AlGaAs2 in Cm, No. 8 / PET-MAD-S 1.6 (machine-learned potential) / volume: 23 Å³ per atom
CoNiGeSi, (001) slab, about 9 Å thick (on the ordered crystal's own axes), with Ru for the outermost Co / DFT (r2SCAN) / computed band gap: 0.0 eV